Simulation summary

Task: estimate the RPBE on rescaled r2SCAN geometries result for a suspended (110)-oriented film, 4.06 nm in thickness, of cubic ScAl in Pm-3m (17-monolayer film, J ∥ [1-10], 300 K) (remark: not checked against measurements).
Answer: ballistic conductance per width (Fermi level shifted by -0.2 eV) 19.8 G₀/nm, ballistic conductance per width (Fermi level shifted by -0.1 eV) 18.8 G₀/nm, ballistic conductance per width (Fermi level shifted by +0.1 eV) 19.6 G₀/nm and ballistic conductance per width (Fermi level shifted by +0.2 eV) 22.1 G₀/nm

Q: What does r2SCAN meta-GGA give for F-doped Au Σ5 (310)[001] symmetric tilt grain boundary (fcc) (Au substitutional site, 1.9 Å off the boundary plane, 1 solute/0.54 nm²) (remark: this method missed its lab check)?
A: The segregation energy from a substitutional site in bulk Au (negative if bound) is -0.16 eV.

Q: What does r2SCAN meta-GGA give for a free-standing 1.16 nm thick (0001) film of Ti in P63/mmc (5 atomic layers) (remark: magnetic here, unlike the bulk, perhaps spuriously; functionals differ widely on its moments)?
A: The largest atomic magnetic moment is 0.88 μB, the lowest atomic magnetic moment (negative if opposed to the largest) is -0.88 μB and the net sum of the atomic magnetic moments (per 5-atom cell) is 0.00 μB.

Task: estimate the rev-vdW-DF2 on r2SCAN+rVV10 geometries result for one O2 molecule on free-standing pristine monolayer InSe (remark: r2SCAN+rVV10 missed its lab check on the few such cases measured; the gas bonds to the opening on its way, and may stay there; the molecule can also react with the sheet; partly strain, at r2SCAN+rVV10's lattice constant).
Answer: energy relative to the free gas (at the transition state for passing through) 2.44 eV and barrier to pass through the sheet from its physisorption well 2.52 eV